{"formula": "MnO2(110) (P4_2/mnm)/MoS2(0001) (P6_3/mmc) heterojunction", "xc": "r²SCAN+rVV10 with HSE06 band edges", "E_v(MnO2) - E_v(MoS2) [eV]": -1.05, "E_c(MnO2) - E_c(MoS2) [eV]": -0.721}
{"formula": "BiAlO3(11-20) (R3c)/BaSrTi2O6(100) (I4mm) [perovskite (110)] heterojunction", "xc": "r²SCAN+rVV10 with HSE06 band edges", "E_v(BiAlO3) - E_v(BaSrTi2O6) [eV]": -0.0822, "E_c(BiAlO3) - E_c(BaSrTi2O6) [eV]": 0.293}
{"formula": "InGaTe3", "sg": "Cc", "xc": "DFT (r2SCAN)", "bulk modulus K [GPa]": 24}
{"formula": "BaSnO3(100) (Pm-3m)/HfSiO4(110) (I4_1/amd) heterojunction", "xc": "r²SCAN+rVV10 with HSE06 band edges", "E_v(BaSnO3) - E_v(HfSiO4) [eV]": 0.768, "E_c(BaSnO3) - E_c(HfSiO4) [eV]": -3.94}